Within rev-vdW-DF2, XeF2 adsorbed on bare Ru(0001) (coverage 0.99 per nm², reacted: split into Xe (on Ru) and 2 × F (on Ru), 2 Xe-F bonds opened) is found to have a shortest bond from adsorbate Xe to surface Ru of 2.95 Å.